rev-vdW-DF2//r2SCAN+rVV10 predicts that ZnEt2 adsorbed on bare Si0.5Ge0.5(100), with buckled dimers (p(2×2)) (coverage 0.82 per nm², reacted: split into ZnC2H5 (on Ge) and C2H5 (on Si), 1 Zn-C bond opened) (remark: the same calculation in r2SCAN+rVV10 missed its lab check; one random arrangement of the alloy; other products may be lower) has a reactive chemisorption energy, gas-phase reference (negative = exothermic) of -2.43 eV.

PBE0-D3(BJ) predicts that gaseous Sn(MeCp)2 has a molecular dipole of 0.25 D, an energy of the highest-lying occupied molecular orbital of -5.98 eV, a calculated HOMO-LUMO energy gap of 5.21 eV, a zero-point vibrational correction of 580.7 kJ/mol, a molar entropy under standard conditions of pressure, 298 K of 489 J/(mol K) and a harmonic frequency of the strongest IR band of 778 1/cm.

r2SCAN+rVV10 gives a w-GaN(0001) capacitor (Cu(111) electrodes, shorted, V = 0) (8 cation planes thick, fcc Cu strained to fit the film, abrupt single-domain model, at the interface that the polarization points away from) (remark: not checked against measurements) an interface distance d from the film's terminal cations to the electrode's first atomic layer of 2.58 Å, a first-layer buckling of the electrode of 0.20 Å, a net charge of the nearer electrode half by Bader partitioning, normalised to interface area of 3.59 e/nm², a mean N Bader charge (outermost N sites of the film) of -1.51 e and a furthest extent of the film's nitrogen beyond its last cation layer towards the electrode of 0.73 Å.

r2SCAN+rVV10 predicts that a free-standing (100) film of 3 cation layers cut from body-centred tetragonal (P42/mnm) ZnO (5.5 x 5.5 x 3.3 Å reference cell for hkl, uncovered surfaces) (remark: not checked against measurements) has a vertical distance from cation layer 1 to cation layer 2, counted from the surface and averaged over the upper and lower faces of 2.584 Å.